Calculated properties

1. Y₃Ru₂Sn (No. 123), Ru-99 Moessbauer spectrometry: DFT (r2SCAN) δIS (Ru, rel. to Ru metal) -0.19 mm/s, Mössbauer quadrupole coupling of ruthenium 0.25 mm/s, Vzz(Ru) 3.18 ×10²¹ V/m², EFG asymmetry parameter η at the Ru site 0.00
2. Ni8RuPt2 (P-1), 99Ru Mössbauer spectrum: DFT (r2SCAN) δIS (Ru, rel. to Ru metal) -0.13 mm/s, Mössbauer quadrupole coupling of ruthenium -0.16 mm/s, Vzz(Ru) -2.06 ×10²¹ V/m², EFG asymmetry parameter η at the Ru site 0.81
3. RuRh₆Pt (No. 123), Ru-99 Moessbauer spectrometry: DFT (r2SCAN) δIS (Ru, rel. to Ru metal) -0.06 mm/s, Mössbauer quadrupole coupling of ruthenium -0.05 mm/s, Vzz(Ru) -0.68 ×10²¹ V/m², EFG asymmetry parameter η at the Ru site 0.00
4. La₃Ru (No. 62), Ru-99 Moessbauer spectrometry: DFT (r2SCAN) δIS (Ru, rel. to Ru metal) 0.11 mm/s, Mössbauer quadrupole coupling of ruthenium 1.07 mm/s, Vzz(Ru) 13.8 ×10²¹ V/m², EFG asymmetry parameter η at the Ru site 0.38
5. SmRu₄Sn₆ (No. 121), Ru-99 Moessbauer spectrometry: DFT (r2SCAN) δIS (Ru, rel. to Ru metal) -0.50 mm/s, Mössbauer quadrupole coupling of ruthenium 0.41 mm/s, Vzz(Ru) 5.27 ×10²¹ V/m², EFG asymmetry parameter η at the Ru site 0.12
6. Ti₆RuSi₂ (No. 189), Ru-99 Moessbauer spectrometry: DFT (r2SCAN) δIS (Ru, rel. to Ru metal) 0.31 mm/s, Mössbauer quadrupole coupling of ruthenium 0.95 mm/s, Vzz(Ru) 12.3 ×10²¹ V/m², EFG asymmetry parameter η at the Ru site 0.04
7. CrRuO₄ (No. 65), Ru-99 Moessbauer spectrometry: DFT (r2SCAN) δIS (Ru, rel. to Ru metal) -0.11 mm/s, Mössbauer quadrupole coupling of ruthenium -0.34 mm/s, Vzz(Ru) -4.44 ×10²¹ V/m², EFG asymmetry parameter η at the Ru site 0.43
8. Y₂RuPt (No. 123), Ru-99 Moessbauer spectrometry: DFT (r2SCAN) δIS (Ru, rel. to Ru metal) -0.23 mm/s, Mössbauer quadrupole coupling of ruthenium -0.34 mm/s, Vzz(Ru) -4.36 ×10²¹ V/m², EFG asymmetry parameter η at the Ru site 0.00
9. YRuRhSn (No. 216), Ru-99 Moessbauer spectrometry: DFT (r2SCAN) δIS (Ru, rel. to Ru metal) -0.72 mm/s, Mössbauer quadrupole coupling of ruthenium 0.00 mm/s
10. MoCoRu₂ (No. 123), Ru-99 Moessbauer spectrometry: DFT (r2SCAN) δIS (Ru, rel. to Ru metal) 0.07 mm/s
11. Nb₆RuAu (No. 200), Ru-99 Moessbauer spectrometry: DFT (r2SCAN) δIS (Ru, rel. to Ru metal) 0.15 mm/s, Mössbauer quadrupole coupling of ruthenium 0.00 mm/s
12. BaRuIrSi2 (I-4m2), 99Ru Mössbauer spectrum: DFT (r2SCAN) δIS (Ru, rel. to Ru metal) -0.39 mm/s, Mössbauer quadrupole coupling of ruthenium 0.32 mm/s, Vzz(Ru) 4.08 ×10²¹ V/m², EFG asymmetry parameter η at the Ru site 0.00